crystal & symmetry & case & theory & remark & result \\
\hline
bixbyite indium(III) oxide & Ia$\bar{3}$ & Ga replacing In, In site with O coordination number 6 and average bond distance 2.18 Å, supercell moment 1 μB for charge +1, 0 μB for charge 0 & HISS + one-dimensional multiphonon theory with HSE06 coupling & the host also self-traps holes; from an extrapolated curve; such values missed their lab check badly, and real capture can be far faster & direct multiphonon hole capture cross-section at 300 K, charge state 0 9.1e-16 cm² \\
amorphous SiO$_2$ surface with OH at an areal density of 4.1 nm⁻² & - & N atom (in C3H10N, which has no bond to the surface; bonded to 2 H and 2 C; donating 2 H bonds to O) of reacted HNEtMe (turned into C3H10N (with H from the slab, with no bond to the surface)), areal coverage of 0.69 per square nanometer & r2SCAN ΔSCF on r2SCAN+rVV10 geometries & not checked against measurements; one small patch, and a learned potential made the glass; the surface is metastable, as it has a lower form; other products may be lower & core-level N 1s binding-energy shift (relative to N bonded to H and 2 C in gaseous HNEtMe) 2.14 eV; initial-state part of the N 1s shift (relative to N bonded to H and 2 C in gaseous HNEtMe) 3.01 eV; final-state (screening) part of the N 1s shift (relative to N bonded to H and 2 C in gaseous HNEtMe) -0.87 eV \\
process CH$_3$C(O)OOH + GeH(GeH$_3$)(SiH$_3$)$_2$ → CH$_3$COOH + GeH(SiH$_3$)$_2$(OGeH$_3$) in the aqueous phase & - & solutes in molecular (undissociated) form, 1 M in pure water, implicit solvation only & ωB97M-V/SMD//B3LYP-D4 & checked against only a few measurements & free-energy change ΔG from reactants to products at 25 °C -333.1 kJ mol⁻¹; ΔE$_{rxn}$ (electronic) -337.1 kJ mol⁻¹ \\
diamond-cubic Ge & Fd-3m & O on Ge's site, net spin 1 μB at charge -1 and 0 μB at charge -2 & r²SCAN & it has rearranged away from the named sites; such values missed their lab check & spectral width of the emission at T = 0 K (h⁺ capture, initial q = -2) 0.08 eV \\
gold (Au) & Fm$\bar{3}$m & (111) single crystal, in-plane transport perpendicular to [10$\bar{1}$], fully diffuse surface scattering (p = 0) & r2SCAN + a Boltzmann size-effect model & - & thin-film resistivity at 295 K and 5 nm thickness 8.15 μΩ·cm; thin-film resistivity at 295 K and 10 nm thickness 5.76 μΩ·cm; thin-film resistivity at 295 K and 20 nm thickness 4.42 μΩ·cm \\
isolated Ta adatom on graphene & - & - & r2SCAN+rVV10 & this method missed its lab check on barriers & adatom migration barrier for hopping in the most favourable direction 0.618 eV \\
the reaction cyclo[CH(O)CHCHCHCH]* → (Cp)* + O* on Ru(0001) & - & - & harmonic transition-state theory on rev-vdW-DF2 & this method missed its lab check on barriers & base-10 logarithm of the forward reaction rate constant in s⁻¹ at 200 °C 10.7; base-10 logarithm of the forward reaction rate constant in s⁻¹ at 300 °C 11.1; base-10 logarithm of the forward reaction rate constant in s⁻¹ at 400 °C 11.4; base-10 logarithm of the per-site reverse rate constant in s⁻¹ at 300 °C and unit coverages -2.9 \\
hydrogen-passivated Si(100)-2×1 surface with a single H on every dimer atom & - & O atom (in C2HF3O2; bonded to C, and to Si of the surface) of reacted CF3COOH (inserted into a surface Si-Si bond), areal coverage of 0.85 per square nanometer & HSE06 ΔSCF on r2SCAN+rVV10 geometries & other products may be lower & O 1s core-level binding energy (CLBE, from the surface's pre-adsorption vacuum level, aligned to one measured peak) 536.72 eV \\